Computed values

Compound	Method	Remark	Result
amorphous Ti37La36Hf27 oxide	r2SCAN with HSE06's shift	a learned potential made the glass	theoretical Tauc gap 4.45 eV; refractive index (633 nm) 2.148
glassy Sb₀.₃₁Te₀.₆₉	r2SCAN with HSE06's shift	a learned potential made the glass	refractive index (1550 nm) 5.055
glassy Si₀.₄₈₅Al₀.₄₀₅La₀.₁₁O₁.₇₄	DFT-HSE06	a learned potential made the glass	theoretical Eg including tail states 5.61 eV
glassy Zn₀.₅Ge₀.₁₉W₀.₁₆Hf₀.₁₅O₁.₆₆	r2SCAN with HSE06's shift	a learned potential made the glass	theoretical Tauc gap 4.13 eV; refractive index (633 nm) 1.967
glassy Ge₀.₂₈Te₀.₄₈Se₀.₂₄	r2SCAN with HSE06's shift	a learned potential made the glass	refractive index (1550 nm) 3.483
glassy N-H-B-Si (30 at.% H, 17 at.% B and 15 at.% Si, balance N, 2.367 g/cc)	DFT-r2SCAN	a learned potential made the glass	static dielectric constant 7.00
glassy silicon aluminum oxynitride (Al/(Si+Al) = 0.3, N/(N+O) = 0.3)	DFT-r2SCAN	a learned potential made the glass	static dielectric constant 6.36
amorphous Ge24As18Se44.1Te13.9	r2SCAN+D3	a learned potential made the glass	form. energy -0.0739 eV atom⁻¹
amorphous Sb35As20Ge10Se35	r2SCAN+rVV10	a learned potential made the glass	ρ 5.230 g/cc; Young modulus 24.2 GPa; average coordination number Z 2.82; average nearest-neighbor bond length 2.618 Å; energy of formation from the elements -0.0483 eV atom⁻¹
glassy Bi₀.₆₁Si₀.₃₉O₁.₇	r2SCAN+rVV10	a learned potential made the glass	ρ 6.627 g/cc; Young modulus 51.8 GPa; average number of nearest neighbors per cation 4.81; average nearest-neighbor bond length 2.085 Å; energy of formation from the elements -2.05 eV atom⁻¹
amorphous Ge10Sb7Te70S13	r2SCAN with HSE06's shift	a learned potential made the glass	refractive index (1550 nm) 4.388
amorphous Ge26Se50Te24	r2SCAN with HSE06's shift	a learned potential made the glass	refractive index (1550 nm) 2.819
glassy Al₀.₃₅Mg₀.₂₉Ta₀.₂₄Si₀.₁₂O₁.₆₆	DFT-r2SCAN	a learned potential made the glass	theoretical Eg including tail states 4.00 eV
amorphous La51Nb49 oxide	r2SCAN with HSE06's shift	a learned potential made the glass	theoretical Tauc gap 4.62 eV; refractive index (633 nm) 2.106
glassy Al₀.₇La₀.₃O₁.₅	r2SCAN with HSE06's shift	a learned potential made the glass	refractive index (633 nm) 1.807
glassy B–N (50 at.% B and 50 at.% N, 2.152 g/cc)	r2SCAN+rVV10	a learned potential made the glass	Young modulus 169 GPa; average coordination number Z 3.02; average nearest-neighbor bond length 1.460 Å; energy of formation from the elements -0.982 eV atom⁻¹; p -0.82 GPa
glassy B₀.₆₂C₀.₀₈N₀.₃ (2.645 g/cc)	r2SCAN+rVV10	a learned potential made the glass	Young modulus 363 GPa; average coordination number Z 3.94; average nearest-neighbor bond length 1.607 Å; energy of formation from the elements -0.413 eV atom⁻¹; p 2.5 GPa
amorphous Ge26Te45S29	r2SCAN with HSE06's shift	a learned potential made the glass	refractive index (1550 nm) 3.452
amorphous Al35La31Ta20Si14 oxide	DFT-r2SCAN	a learned potential made the glass	form. energy -3.279 eV atom⁻¹
amorphous Si21Ag15Te56Se8	r2SCAN with HSE06's shift	a learned potential made the glass	refractive index (1550 nm) 3.965
amorphous Ti81Ba19 oxide	r2SCAN+rVV10	a learned potential made the glass	ρ 4.273 g/cc; Young modulus 95.9 GPa; average number of nearest neighbors per cation 6.17; average nearest-neighbor bond length 2.182 Å; energy of formation from the elements -3.36 eV atom⁻¹
melt-quenched amorphous Fe₀.₆₂Co₀.₁₅Si₀.₀₅B₀.₁₈	DFT-r2SCAN	a learned potential made the glass	ρ 7.349 g/cc; average coordination number Z 12.1; average nearest-neighbor bond length 2.461 Å; energy of formation from the elements -0.0108 eV atom⁻¹
glassy tantalum silicon lanthanum oxynitride (Si/(Ta+Si+La) = 0.35, La/(Ta+Si+La) = 0.2, N/(N+O) = 0.34)	DFT-HSE06	a learned potential made the glass	theoretical Eg including tail states 3.54 eV
glassy silicon aluminum calcium oxynitride (Al/(Si+Al+Ca) = 0.36, Ca/(Si+Al+Ca) = 0.14, N/(N+O) = 0.3)	r2SCAN+rVV10	a learned potential made the glass	ρ 2.880 g/cc; Young modulus 128 GPa; average number of nearest neighbors per cation 4.42; average nearest-neighbor bond length 1.878 Å; energy of formation from the elements -2.51 eV atom⁻¹